First-principles data

[PBEsol (partly with r²SCAN force constants) + T-matrix and Boltzmann transport] 4H-carborundum, La on the C site (La_C), 4H crystal, +3 charged defects at 1E20 cm^-3, La relaxes away from the C h-site, no scattering by free electrons or holes, at 300 K within the RTA (remark: the same calculation in r2SCAN missed its lab check on dopants that give free carriers; the defect's scattering is probably a little low; from a small supercell, whose images affect the defect strongly): phonon frequency (below which 50% of the heat is carried) = 2.0 THz, phonon mean free path (below which 50% of the heat is carried) = 260 nm